Simulation summary

formula; symmetry; case; method; remark; result; lab value
Ga₃AlIn₄S₃Se₅; Pm; -; PBE+D3(BJ); -; "hole mass (harmonic mean over directions) 0.238 m_e; energy of mixing from In4Ga4S3Se5 and In4Al4S3Se5 in the Pm structure -0.524 meV/atom"; -
(100)-oriented MoNbAs₂ surface; Imm2; 8.3 Å thin film; PBE; doubtful: it includes the strain energy of another functional's geometry; surface energy 1.89 J/m²; -
Na₈Se₃S; Pm3̄m; -; PBEsol; -; static dielectric constant 7.1; -
Ge3Si13; R3m; Sb substituting for Ge (site 3 of 3), 1 in 6; LDA; -; calculated gap between filled and empty levels 0.000 eV; -
2H-MoTe₂; -; two-dimensional crystal, thickness of 2 layers; LDA; -; mean electron effective mass 0.50 electron masses; -
SnPbS₂; Amm2; two-dimensional crystal, thickness of 5 layers; LDA; -; cleavage energy 0.55 J/m²; -
NaAgO; I4/mmm; neutral Ag-on-Na antisite, 36-atom cell, from the pure elements; PBEsol; -; formation energy 2.30 eV; -
Ti₂GeSiO₈; C2; -; r²SCAN; -; mean distance from Ti to its 4 nearest neighbours 1.801 Å; -
Ta₂NaKO₆; R3; -; rSCAN; -; hole mass (harmonic mean over directions) 4.141 m_e; -
NbMoSn2S5Se3; Cm; -; PET-OMat-S (machine-learned potential); doubtful: it includes the strain energy of another functional's geometry; energy of mixing from Nb2Sn2S5Se3 and Mo2Sn2S5Se3 in the Cm structure -2.369 meV/atom; -
MoSSe; Imm2; two-dimensional crystal, thickness of 2 layers; optB88-vdW; doubtful; mean electron effective mass 0.60 electron masses; -
β-Ge₃N₄; -; -; PBE; doubtful: it includes the strain energy of another functional's geometry; formation energy -0.04 eV per atom; Ge3N4 (phase not stated): formation enthalpy -15.1 kcal/mol (298 K)
AlInCu; Fmmm; -; PBEsol; without LO-TO splitting; highest zone-center phonon frequency 246 cm⁻¹; -
AlGa₂ScIn₂N₆; Cm; -; PBEsol; -; "mean distance from Ga to its 4 nearest neighbours 1.977 Å; mean distance from Sc to its 4 nearest neighbours 2.062 Å"; -
ZnCd₂MgO₄; Pm; As_O (next to 1 Cd, 1 Mg and 2 Zn), 25% As substitution; LDA; -; calculated gap between filled and empty levels 0.000 eV; -
(100)-oriented Fe₂SeTe surface; Pmmn; 5.8 Å thin film; PBEsol; -; net magnetic moment 0.79 μB per atom; -
Ti2NbMoN4; P-3m1; Sb substituting for Mo, 1 in 4; PBE; -; density of states within about 0.4 eV of the Fermi level 0.551 states/eV per atom; -
Nb₂LiNaBr₁₂; Pc; two-dimensional crystal, thickness of 2 layers; PBE+D3(BJ); -; "mean distance to the nearest neighbour 2.552 Å; height between the outermost atoms 19.70 Å; mean spacing of the layers 9.918 Å"; -
(112̄0)-oriented Cd₂SeTe surface; R3m; 6.7 Å thin film; PBE; -; electron affinity 3.90 eV; -
Ca6SnGeO2; Fm-3m; -; PBEsol+D3; doubtful; "shear modulus (Hill average) 52.92 GPa; Young's modulus (Hill average) 124.5 GPa; Poisson's ratio (Hill average) 0.176; longitudinal speed of sound in a polycrystal 6.017 km/s; transverse speed of sound in a polycrystal 3.774 km/s; elastic Debye temperature 450.4 K"; -
In₄Ag₂LiNaS₈; C2; -; PET-MAD-S 1.6+D3(BJ) (machine-learned potential); -; energy of mixing from LiAgIn2S4 and NaAgIn2S4 in the I-4 structure 5.398 meV/atom; -
InSc₇N₈; C2/m; -; PBE0; -; "calculated widest gap near the Fermi level 2.056 eV; calculated gap between filled and empty levels 2.056 eV"; -
(110)-oriented MgO surface; Fm3̄m; 4.5 Å thin film; PBE0@PBE; -; ionization potential 6.13 eV; MgO (Fm-3m): ionisation energy 9.1 eV (UPS)
A15 CoV₃; -; Vac_Co[0], supercell of 32 atoms; LDA; -; density of states within about 0.4 eV of the Fermi level 1.099 states/eV per atom; -
ZrAlC2; P4/mmm; (110) surface, 11.4 Å film; PBE; -; density of states within about 0.2 eV of the Fermi level 0.619 states/eV per atom; -
CdZnNi₄O₈; I4̄; -; PET-OMat-S (machine-learned potential); -; "transverse speed of sound in a polycrystal 2.815 km/s; elastic Debye temperature 425.2 K"; -
Al₂PAs; R3m; -; MACE-MPA-0 (machine-learned potential); -; lowest optical phonon at the zone centre (negative if imaginary) 95.78 cm⁻¹; -
Cu5Ag3; I4/mmm; -; r²SCAN; -; elastic Debye temperature 298.8 K; -
Ga5AlN6; R3; -; PBE; -; "lattice constant a 5.547 Å; lattice constant c 15.63 Å"; -
(112̄0)-oriented B₂NP surface; R3m; 8.7 Å thin film; HSE06@PBE; -; electron affinity 4.11 eV; -
Mn₅O₈; C2/m; Oᵢ[0], supercell of 26 atoms; PBE; doubtful: this method may have relaxed the cell to another structure than the given one; largest shift of a host atom 0.814 Å; -
InAl₃Hg₂Te₈; C2; -; MACE-MPA-0+D3(BJ) (machine-learned potential); -; formation energy -0.30 eV per atom; -